Simulation summary

Ge4Si5Sn (#44), ε_[001] = +2.4%, uniaxial; HSEsol; calculated direct band gap 0.630 eV
CdPb4SeTe4 (#139); HSE06; calculated direct band gap 1.294 eV; median energy of optical transitions 2.509 eV
B5N4P (#119); HSE06; calculated direct band gap 2.405 eV
rutile (titanium(IV) oxide); r²SCAN; calculated direct band gap 2.220 eV [experiment: smallest direct gap = 3.2 eV (rutile)]
BaO6SrZr2 (#44), ε_[100] = +2%, uniaxial; AM05; calculated direct band gap 3.458 eV
C16Co3CrNO14 (#11), 2 GPa; DD-RSH-CAM; calculated direct band gap 4.818 eV
S4TiZr (#82); GW (G0W0 from PBE); calculated direct band gap 3.213 eV
Ga2MgSSe3 (#1), uniaxially strained by +2% along [001], zero transverse strain; PBEsol+D3; calculated direct band gap 1.992 eV
carbon dioxide (CO2) (#136); HSE06+D3; calculated direct band gap 8.736 eV
Al5B2N8Sc (#156); r²SCANh; calculated direct band gap 3.348 eV
Mg2Cd3Se3Te2 (R3m), -4.5% biaxial strain in the (10-10) plane, other dimensions held; PBEsol; calculated direct band gap 0.269 eV
YPS (Y2Si2O7) (#11), applied [001]–[010] shear of +6.75%; MS2; calculated direct band gap 5.660 eV
Br2LiO4Sb3 (#38), -2% biaxial strain parallel to (100); optB88-vdW; calculated direct band gap 2.736 eV
Cd4STe3 (P3m1); HSE12; calculated direct band gap 1.392 eV
Pb4H8N2S2 (C2/c); r²SCAN+rVV10; calculated direct band gap 2.232 eV
C8H14O4 (#1), 1.5 GPa; MN12-SX; calculated direct band gap 6.970 eV
C6H3F5O3Se (P-1), at 1 GPa; DD-r²SCANH; calculated direct band gap 6.509 eV
Fr2H6Hf (#164); HSE06; calculated direct band gap 3.318 eV; modulus of rigidity (Hill average) 7.21 GPa; Young's modulus (Voigt–Reuss–Hill average) 17.90 GPa; elastic stiffness c11 27.26 GPa; elastic stiffness c12 9.12 GPa; elastic stiffness c13 5.80 GPa
Ag2BaMgO8V2 (#147), ε_[0001] = -0.8%, uniaxial; PBE0; calculated direct band gap 5.419 eV
Ca2HfO6Ti (#87); LAK; calculated direct band gap 3.722 eV
Ca3O9SrTa2 (#164); HSEsol; calculated direct band gap 4.543 eV
As2CsGe2K (#156); r²SCAN; calculated direct band gap 0.541 eV
SrZrSbPO8 (Cm), on the lattice of SrZrSbAsO8; HSE06; calculated direct band gap 4.773 eV
SrPbCl6 (R-3); HSE06; calculated direct band gap 2.815 eV